According to GGA-PBEsol, Cr5W4 in P-3m1 (at the lattice parameters of V5W4) has a mean density of states in a window of roughly ±0.2 eV centred on EF of 0.684 states/eV per atom.
At the TM level, Hf2Zr6ON in Fm-3m (-1% uniaxial strain along [110]) shows a mean density of states in a window of roughly ±0.2 eV centred on EF of 0.796 states/eV per atom.
At the GGA-PBEsol level, In4AlN4Sb in Imm2 shows a mean density of states in a window of roughly ±0.2 eV centred on EF of 0.246 states/eV per atom.
At the vdW-DF2 level, Nb3Mn2Ag in P4/mmm shows a mean density of states in a window of roughly ±0.2 eV centred on EF of 0.671 states/eV per atom.